When Vac_C–B_Si in 4H-silicon carbide (P63mc) (lowest-energy structure taken separately for each charge) is calculated with DD-r2SCAN (remark: not checked against measurements), the minimum principal component of the elastic dipole tensor, charge state -1, Fermi level at the valence band maximum (positive for expansion) is -27.4 eV, the intermediate principal value of the force dipole tensor (elastic dipole, positive for dilation of the crystal) in the -1 charge state, EF at the valence band top is -5.4 eV and the highest principal component of the elastic dipole tensor, P_max (charge state -1, Fermi level at the valence band maximum, positive for expansion of the host) is 4.8 eV.

When Hg_Si in α-quartz silicon dioxide (P3221) (lowest-energy structure taken separately for each charge) is calculated with r2SCAN meta-GGA (remark: not checked against measurements), the minimum principal component of the elastic dipole tensor, charge state -2, Fermi level at the valence band maximum (positive for expansion) is 1.2 eV, the intermediate principal value of the force dipole tensor (elastic dipole, positive for dilation of the crystal) in the -2 charge state, EF at the valence band top is 4.7 eV and the highest principal component of the elastic dipole tensor, P_max (charge state -2, Fermi level at the valence band maximum, positive for expansion of the host) is 10.3 eV.

We ran DD-r2SCAN on Vac_N–O_N in sinoite (disilicon dinitride oxide) (lowest-energy structure taken separately for each charge) (remark: the supercell may bias an open shell's anisotropy; not checked against measurements) and found that its minimum principal component of the elastic dipole tensor, charge state -1, Fermi level at the valence band maximum (positive for expansion) is -9.4 eV, its intermediate principal value of the force dipole tensor (elastic dipole, positive for dilation of the crystal) in the -1 charge state, EF at the valence band top is 2.0 eV and its highest principal component of the elastic dipole tensor, P_max (charge state -1, Fermi level at the valence band maximum, positive for expansion of the host) is 15.6 eV.

When Y on Si's site in diamond cubic Si (Fd-3m) (in its lowest form at each charge) is calculated with r2SCAN meta-GGA, the minimum principal component of the elastic dipole tensor, charge state +1, Fermi level at the valence band maximum (positive for expansion) is 3.1 eV, the intermediate principal value of the force dipole tensor (elastic dipole, positive for dilation of the crystal) in the +1 charge state, EF at the valence band top is 6.2 eV and the highest principal component of the elastic dipole tensor, P_max (charge state +1, Fermi level at the valence band maximum, positive for expansion of the host) is 11.4 eV.

When a vacancy of Ge in rutile GeO2 (P42/mnm) (in its lowest form at each charge) is calculated with HSE06 hybrid DFT (remark: the same atoms are lower as another defect; a doubtful state; the supercell may bias an open shell's anisotropy; not checked against measurements), the P_min (q = 0), lowest principal value of the elastic dipole tensor Pij (P > 0 for expansion) is 6.9 eV, the P2 (q = 0), elastic dipole tensor eigenvalue with P1 ≤ P2 ≤ P3 (positive for expansion) is 7.5 eV and the largest eigenvalue of the defect force-dipole tensor at charge 0 (positive when the defect expands the lattice) is 27.9 eV.

When Tc on Mg's site in MgO (Fm-3m) (in its lowest form at each charge) is calculated with DD-r2SCAN (remark: the supercell may bias an open shell's anisotropy; not checked against measurements), the P_min (q = 0), lowest principal value of the elastic dipole tensor Pij (P > 0 for expansion) is 3.2 eV, the P2 (q = 0), elastic dipole tensor eigenvalue with P1 ≤ P2 ≤ P3 (positive for expansion) is 3.2 eV and the largest eigenvalue of the defect force-dipole tensor at charge 0 (positive when the defect expands the lattice) is 5.2 eV.

We ran GGA-PBEsol on Vac_C–Ge_C in diamond (carbon) (at the global minimum of its migration energy profile) (remark: the same calculation in r2SCAN missed its lab check) and found that its minimum principal component of the elastic dipole tensor, charge state -2, Fermi level at the valence band maximum (positive for expansion) is -15.4 eV, its intermediate principal value of the force dipole tensor (elastic dipole, positive for dilation of the crystal) in the -2 charge state, EF at the valence band top is 31.4 eV and its highest principal component of the elastic dipole tensor, P_max (charge state -2, Fermi level at the valence band maximum, positive for expansion of the host) is 31.4 eV.

We ran r2SCAN meta-GGA on Re_Ga in β-gallium(III) oxide (lowest-energy structure taken separately for each charge) (remark: the supercell may bias an open shell's anisotropy; not checked against measurements) and found that its minimum principal component of the elastic dipole tensor, charge state +3, Fermi level at the valence band maximum (positive for expansion) is 2.1 eV, its intermediate principal value of the force dipole tensor (elastic dipole, positive for dilation of the crystal) in the +3 charge state, EF at the valence band top is 9.1 eV and its highest principal component of the elastic dipole tensor, P_max (charge state +3, Fermi level at the valence band maximum, positive for expansion of the host) is 9.6 eV.

When Zr on Ni's site next to a vacancy of Ni in MnP-type NiSi (Pnma) (in the lowest form on its migration path) is calculated with RPBE (remark: a rival form or path lies close; not checked against measurements), the minimum principal component of the elastic dipole tensor (positive = expansive) is 0.6 eV, the intermediate principal elastic dipole component (sign convention: positive = expansive) is 5.7 eV and the maximum eigenvalue of the elastic dipole tensor Pij (positive = expansive) is 13.8 eV.

We ran r2SCAN meta-GGA on O_i in β-silicon nitride (P63/m) (lowest-energy structure taken separately for each charge) (remark: a doubtful state; not checked against measurements) and found that its minimum principal component of the elastic dipole tensor, charge state -2, Fermi level at the valence band maximum (positive for expansion) is -0.7 eV, its intermediate principal value of the force dipole tensor (elastic dipole, positive for dilation of the crystal) in the -2 charge state, EF at the valence band top is 2.9 eV and its highest principal component of the elastic dipole tensor, P_max (charge state -2, Fermi level at the valence band maximum, positive for expansion of the host) is 16.2 eV.

When H_i–Vac_O in zircon-type ZrSiO4 (lowest-energy structure taken separately for each charge) is calculated with r2SCAN meta-GGA (remark: not checked against measurements), the minimum principal component of the elastic dipole tensor, charge state -3, Fermi level at the valence band maximum (positive for expansion) is 3.0 eV, the intermediate principal value of the force dipole tensor (elastic dipole, positive for dilation of the crystal) in the -3 charge state, EF at the valence band top is 9.6 eV and the highest principal component of the elastic dipole tensor, P_max (charge state -3, Fermi level at the valence band maximum, positive for expansion of the host) is 16.0 eV.

We ran r2SCAN meta-GGA on Zr_Sc in bixbyite scandia (lowest-energy structure taken separately for each charge) (remark: not checked against measurements) and found that its minimum principal component of the elastic dipole tensor, charge state -1, Fermi level at the valence band maximum (positive for expansion) is 4.7 eV, its intermediate principal value of the force dipole tensor (elastic dipole, positive for dilation of the crystal) in the -1 charge state, EF at the valence band top is 7.4 eV and its highest principal component of the elastic dipole tensor, P_max (charge state -1, Fermi level at the valence band maximum, positive for expansion of the host) is 9.4 eV.

We ran GGA-PBEsol on Zr_i in corundum (aluminum oxide) (at the global minimum of its migration energy profile) (remark: a rival form or path lies close; not checked against measurements) and found that its minimum principal component of the elastic dipole tensor, charge state +2, Fermi level at the valence band maximum (positive for expansion) is 34.3 eV, its intermediate principal value of the force dipole tensor (elastic dipole, positive for dilation of the crystal) in the +2 charge state, EF at the valence band top is 34.3 eV and its highest principal component of the elastic dipole tensor, P_max (charge state +2, Fermi level at the valence band maximum, positive for expansion of the host) is 56.8 eV.

When Sn_Ta in θ-tantalum mononitride (P-6m2) is calculated with r2SCAN meta-GGA (remark: not checked against measurements), the minimum principal component of the elastic dipole tensor (positive = expansive) is 7.0 eV, the intermediate principal elastic dipole component (sign convention: positive = expansive) is 7.0 eV and the maximum eigenvalue of the elastic dipole tensor Pij (positive = expansive) is 16.9 eV.

We ran RPBE on N_i in molybdenum (at the global minimum of its migration energy profile) (remark: the same calculation in PBEsol missed its lab check) and found that its minimum principal component of the elastic dipole tensor (positive = expansive) is 6.3 eV, its intermediate principal elastic dipole component (sign convention: positive = expansive) is 6.3 eV and its maximum eigenvalue of the elastic dipole tensor Pij (positive = expansive) is 24.8 eV.

We ran r2SCAN meta-GGA on As on N's site in wurtzite GaN (P63mc) (in its lowest form at each charge) (remark: not checked against measurements) and found that its minimum principal component of the elastic dipole tensor, charge state +1, Fermi level at the valence band maximum (positive for expansion) is 17.4 eV, its intermediate principal value of the force dipole tensor (elastic dipole, positive for dilation of the crystal) in the +1 charge state, EF at the valence band top is 22.4 eV and its highest principal component of the elastic dipole tensor, P_max (charge state +1, Fermi level at the valence band maximum, positive for expansion of the host) is 23.8 eV.

We ran r2SCAN meta-GGA on vanadium at a substitutional site in ruthenium metal (remark: the same calculation in PBEsol missed its lab check) and found that its minimum principal component of the elastic dipole tensor (positive = expansive) is -1.1 eV, its intermediate principal elastic dipole component (sign convention: positive = expansive) is -1.1 eV and its maximum eigenvalue of the elastic dipole tensor Pij (positive = expansive) is -0.3 eV.

We ran GGA-PBEsol on Vac_Si in B20 cobalt monosilicide (remark: not checked against measurements) and found that its minimum principal component of the elastic dipole tensor (positive = expansive) is -4.0 eV, its intermediate principal elastic dipole component (sign convention: positive = expansive) is -4.0 eV and its maximum eigenvalue of the elastic dipole tensor Pij (positive = expansive) is -3.1 eV.

When Hg_Si in zinc-blende SiGe (F-43m) (chemically ordered alloy, most stable configuration at every charge state) is calculated with r2SCAN meta-GGA (remark: the spin is unsure; not checked against measurements), the P_min (q = 0), lowest principal value of the elastic dipole tensor Pij (P > 0 for expansion) is 2.9 eV, the P2 (q = 0), elastic dipole tensor eigenvalue with P1 ≤ P2 ≤ P3 (positive for expansion) is 3.9 eV and the largest eigenvalue of the defect force-dipole tensor at charge 0 (positive when the defect expands the lattice) is 10.7 eV.

When S_Ti in α-titanium (P63/mmc) is calculated with r2SCAN meta-GGA (remark: the same calculation in PBEsol missed its lab check), the minimum principal component of the elastic dipole tensor (positive = expansive) is -15.6 eV, the intermediate principal elastic dipole component (sign convention: positive = expansive) is -9.6 eV and the maximum eigenvalue of the elastic dipole tensor Pij (positive = expansive) is 8.5 eV.

We ran r2SCAN meta-GGA on Ti on W's site next to a vacancy of W in W (Im-3m) (in the lowest form on its migration path) (remark: a rival form or path lies close; the same calculation in PBEsol missed its lab check) and found that its minimum principal component of the elastic dipole tensor (positive = expansive) is -11.8 eV, its intermediate principal elastic dipole component (sign convention: positive = expansive) is -11.7 eV and its maximum eigenvalue of the elastic dipole tensor Pij (positive = expansive) is -11.4 eV.

We ran HSE06 hybrid DFT on O_N–Mg_Al in aluminum nitride (lowest-energy structure taken separately for each charge) (remark: not checked against measurements) and found that its P_min (q = 0), lowest principal value of the elastic dipole tensor Pij (P > 0 for expansion) is 2.7 eV, its P2 (q = 0), elastic dipole tensor eigenvalue with P1 ≤ P2 ≤ P3 (positive for expansion) is 4.5 eV and its largest eigenvalue of the defect force-dipole tensor at charge 0 (positive when the defect expands the lattice) is 5.3 eV.

We ran r2SCAN meta-GGA on B_i in monoclinic hafnia (P21/c) (at the global minimum of its migration energy profile) (remark: a rival form or path lies close; not checked against measurements) and found that its minimum principal component of the elastic dipole tensor, charge state +3, Fermi level at the valence band maximum (positive for expansion) is -3.5 eV, its intermediate principal value of the force dipole tensor (elastic dipole, positive for dilation of the crystal) in the +3 charge state, EF at the valence band top is 14.0 eV and its highest principal component of the elastic dipole tensor, P_max (charge state +3, Fermi level at the valence band maximum, positive for expansion of the host) is 17.8 eV.

We ran r2SCAN meta-GGA on Pt_Zr in baddeleyite (zirconium dioxide) (lowest-energy structure taken separately for each charge) (remark: not checked against measurements) and found that its minimum principal component of the elastic dipole tensor, charge state -2, Fermi level at the valence band maximum (positive for expansion) is -1.2 eV, its intermediate principal value of the force dipole tensor (elastic dipole, positive for dilation of the crystal) in the -2 charge state, EF at the valence band top is 8.9 eV and its highest principal component of the elastic dipole tensor, P_max (charge state -2, Fermi level at the valence band maximum, positive for expansion of the host) is 12.3 eV.